Computed values

P21/c HfO2(11-1) on P-4m2 CdZnTe2(100) [zincblende (110)]; r2SCAN+rVV10 with HSE06 band edges; valence offset (film less substrate) -2.55 eV; conduction offset (film less substrate) 1.58 eV
film of Im-3 IrP₃(100) on I4/mmm K₂MgH₄(001); r2SCAN+rVV10 with HSE06 band edges; valence offset (film less substrate) 1.86 eV; conduction offset (film less substrate) -2.05 eV
I-42d ZnGeP2(100) on F-43m GaP(100), fit 2; r2SCAN+rVV10 (remark: not checked against measurements); valence offset (film less substrate) 0.12 eV; conduction offset (film less substrate) -0.26 eV
R-3m GaGeTe(0001) on Pnma La2TiO5(001); r2SCAN+rVV10; work of separation 0.30 J/m²; shortest distance across 3.35 Å; interface dipole 0.30 eV
Pbam PbZrO₃(001) (distorted by relaxation) on top of Fm-3m TiC(100); r2SCAN+rVV10 (remark: an idealized interface; this method failed its lab check); inverse interface capacitance with frozen ions 1.5 m²/F; added equivalent oxide thickness with frozen ions 0.5 Å
substitutional Sb on the Si site at the ZrSi₂(010)/Si(001) interface, 1.69 × 10¹⁴ atoms per square centimeter; r²SCAN (remark: the contact is strongly strained; an idealized interface; this method failed its lab check); energy relative to the main interface site (in place of Si, in the third atomic layer of ZrSi2) 0.23 eV; energy relative to the main interface site (in place of Si, in the interior of ZrSi2) -0.42 eV
interface of GaAs₀.₃₇₅Sb₀.₆₂₅ with GaAs₀.₅Sb₀.₅ (substrate: InP(110)); HSE06 with spin–orbit coupling; electron barrier from the first layer into the second -0.066 eV; hole barrier from the first layer into the second 0.148 eV; computed first layer's gap 0.645 eV; computed second layer's gap 0.726 eV
crystalline Zr₃HfC₄/a-ZrO₂ stack, with 4.5 interfacial O atoms per nm²; r2SCAN with HSE06 band edges (remark: a learned potential made the glass; doubtful); hole barrier 4.432 eV
Os(0001) coating on baddeleyite-structured HfO₂(111); r2SCAN+rVV10 with HSE06 band edges; electron barrier 2.22 eV
interface of LaAlO₃ with NaNbO₃ (substrate: LSAT(001)); a dielectric-dependent hybrid with spin–orbit coupling (remark: this method failed a lab check: barrier for electrons); electron barrier from the first layer into the second -2.094 eV
PtCoO2 on 6H-SiC(0001); r2SCAN with HSE06 band edges (remark: this method failed its lab check); electron barrier 1.67 eV; hole barrier 1.24 eV
crystalline W/a-HfSiO₄ stack, with 4.5 interfacial O atoms per nm²; r²SCAN (remark: a learned potential made the glass); work function of the parted electrode 5.061 eV; unrelaxed work of separation 1.439 J/m²